Computed values

RaCr(PO4)2 in C2/m / r2SCAN+U / Cr-projected spin moment magnitude from a calculation with spin-orbit coupling: 1.78 Bohr magnetons / total spin magnetic moment with spin-orbit coupling: 2.00 μB per formula unit
CaPdIrO6 in P-31c / r²SCAN / Ir-projected spin moment magnitude from a calculation with spin-orbit coupling: 0.98 Bohr magnetons / O-projected spin moment magnitude from a calculation with spin-orbit coupling: 0.19 Bohr magnetons
AuGeF6 in P-1 / r2SCAN+rVV10 / Au-projected spin moment magnitude from a calculation with spin-orbit coupling: 0.58 Bohr magnetons
CrAu8 in I4/mmm / r²SCAN / Cr-projected spin moment magnitude from a calculation with spin-orbit coupling: 3.81 Bohr magnetons / total spin magnetic moment with spin-orbit coupling: 4.35 μB per formula unit
AmOCl in P4/nmm / r²SCAN / Am-projected spin moment magnitude from a calculation with spin-orbit coupling: 5.26 Bohr magnetons / total spin magnetic moment with spin-orbit coupling: 5.84 μB per formula unit
HgOsBr6 in C2/c / r2SCAN+rVV10 / Os-projected spin moment magnitude from a calculation with spin-orbit coupling: 1.06 Bohr magnetons
Th6Mn23-type Yb6Fe23 in Fm-3m / r²SCAN / Yb-projected spin moment magnitude from a calculation with spin-orbit coupling: 0.20 Bohr magnetons / total spin magnetic moment with spin-orbit coupling: 58.73 μB per formula unit
TlCuAsBr6 in C2 / r2SCAN+rVV10 / Cu-projected spin moment magnitude from a calculation with spin-orbit coupling: 0.47 Bohr magnetons